monoclinic hafnium(IV) oxide, point defect Ag$_\text{Hf}$, charge 0, spin 1/2, about C1 symmetry, nucleus: O with 1 Ag at 1.97 Å and 2 Hf at 2.09 to 2.12 Å, 2.76 Å from the atom with the most spin; r2SCAN on HSE06 geometries (remark: in a test radical the isotropic part was over 25% off the all-electron value); isotropic ¹⁷O hyperfine coupling a -7.54 MHz; axial ¹⁷O hyperfine coupling b (A∥ = a + 2b) -4.43 MHz